Calculated properties

With PET-OMAD-S+D3(BJ) (machine-learned potential), we obtain for trigonal ordered AlTe0.5Se0.25S0.25 (space group #156) (on the lattice of Ga4Te2SeS) a lowest ω_opt(Γ) (< 0 if imaginary) of 32.65 1/cm.
With PBE+D3(BJ), we obtain for α-SnO (space group P4/nmm) (+0.5% biaxial strain in the (001) plane) a lowest ω_opt(Γ) (< 0 if imaginary) of 110.2 1/cm.
With PBE, we obtain for LaPd2As2 (space group I4/mmm) (+1% biaxial strain in the (001) plane) a lowest ω_opt(Γ) (< 0 if imaginary) of 23.92 1/cm.
Calculations on tetragonal ordered Ga0.5Al0.5P0.25Sb0.75 (space group #115) (on the lattice of Ga2Al2AsSb3) with PBEsol yield a lowest ω_opt(Γ) (< 0 if imaginary) of 53.63 1/cm.
With GFN1-xTB (tight binding), we obtain for orthorhombic ordered Sn0.5Ge0.5 (space group #51) (+2.25% shear strain between [100] and [010]) a lowest ω_opt(Γ) (< 0 if imaginary) of 23.13 1/cm.
Calculations on rhombohedral ordered AlP0.5As0.5 (space group #160) with MACE-MPA-0 (machine-learned potential) yield a lowest ω_opt(Γ) (< 0 if imaginary) of 95.78 1/cm.
With PET-OMAD-S (machine-learned potential), we obtain for Ba2LaTaO6 (space group R-3) (+1.5% biaxial strain in the (0001) plane) a lowest ω_opt(Γ) (< 0 if imaginary) of 89.46 1/cm.
With PBE, we obtain for rhombohedral Sb3As (space group #166) (+3% biaxial strain in the (0001) plane) a lowest ω_opt(Γ) (< 0 if imaginary) of 39.14 1/cm.
Calculations on rhombohedral In3Pt2Zn (space group #160) with PET-OMat-S (machine-learned potential) yield a lowest ω_opt(Γ) (< 0 if imaginary) of 41.93 1/cm.
Calculations on trigonal Al3NPAs (space group #156) (+2% biaxial strain in the (0001) plane) with r2SCAN yield a lowest ω_opt(Γ) (< 0 if imaginary) of 88.01 1/cm.
Calculations on tetragonal ordered In0.5Ga0.5Se (space group #123) with PBEsol yield a lowest ω_opt(Γ) (< 0 if imaginary) of 45.64 1/cm.
Calculations on tetragonal SnSrO2 (space group #99) with SevenNet-l3i5+D3(BJ) (machine-learned potential) (remark: doubtful: it relaxed to a cell whose proportions differ from the given one's by over 8%) yield a lowest ω_opt(Γ) (< 0 if imaginary) of 120.7 1/cm.